First-principles data

As3 La1 Zn3 (space group Pnma) | HSEsol | formation energy -0.71 eV per atom
C1 Li2 O2 Sc2 (space group R3̄m) | r²SCAN | formation energy -2.06 eV per atom
LuBO₃ (lutetium borate) (space group Cmcm) | r²SCAN | formation energy -3.33 eV per atom
Bi2 O1 Sr3 (space group Cmcm) | r2SCAN+rVV10 | formation energy -1.67 eV per atom
YC (yttrium monocarbide) (space group C2/m) | vdW-DF3-opt2 | formation energy -0.33 eV per atom
Cd3 Ge1 Hg1 Te6 (space group P4̄2₁m) | HSE | formation energy -0.38 eV per atom
VFeSi4 (space group P6222) | r²SCAN | formation energy -0.21 eV per atom
C2 O1 Sc3 (space group Immm), spin polarisation off | r²SCAN | formation energy -1.51 eV per atom
B2 O7 Si2 (space group Pmn2₁) | r²SCAN | formation energy -2.71 eV per atom
Ir1 Te3 (space group Pca2₁) | r2SCAN+rVV10 | formation energy -0.27 eV per atom
Ca3 O4 Pd1 (space group Cmce) | r2SCAN+rVV10 | formation energy -2.59 eV per atom
Pb1 S2 Sr1 (space group P4/mmm) | r2SCAN+rVV10 | formation energy -1.59 eV per atom
B8 Cr3 V1 (space group Cm) | r²SCAN | formation energy -0.42 eV per atom
Ta1 W2 (space group P4₂/mmc) | r²SCAN | formation energy 0.06 eV per atom
SrCaVMoO6 (space group P21) | r²SCAN | formation energy -2.84 eV per atom
GaNbO4 (space group P2/c) | r²SCAN | formation energy -2.57 eV per atom
Ga1 Na1 Te2 (space group P3m1) | r2SCAN+rVV10 | formation energy -0.51 eV per atom
B2 Bi1 Hf3 S1 Sc1 (space group P3m1) | r²SCAN | formation energy -0.94 eV per atom
Mg2Zr3H10 (space group R-3m) | GGA-PBEsol | formation energy -0.49 eV per atom
Co1 Cu1 Ni2 Si4 (space group R3̄m) | GGA-PBEsol | formation energy -0.47 eV per atom
Fe6 La1 Pd2 Sb24 Tl1 (space group P2) | GGA-PBEsol | formation energy -0.25 eV per atom
Cd1 Cu2 S3 Si1 Te1 (space group Cm) | HSE | formation energy -0.54 eV per atom
Ca1 Mg1 Na1 O1 Sb1 (space group Pmmm) | r2SCAN+rVV10 | formation energy -1.58 eV per atom
Hg1 La2 O4 (space group P3̄m1) | r²SCAN | formation energy -2.82 eV per atom